| Crystal | Symmetry | Method | Result |
|---|---|---|---|
| Co2IrPd2 | I4/mmm | r²SCAN | ΔH_f 0.02 eV atom⁻¹ |
| NaYSi2O4(OH)4 | P21 | r²SCAN+rVV10 | volume 9.4 Å³ per atom |